{"compound": "SiH3Cl(ads) on bare monoclinic-phase ZrO2(-111)", "system": "associative (non-dissociative) adsorption at 0.75 nm⁻²", "method": "r2SCAN+rVV10", "remark": "not checked against measurements; at best metastable, as a reacted form is lower in r2SCAN+rVV10", "ΔE_ads (negative means binding) [eV]": -1.07}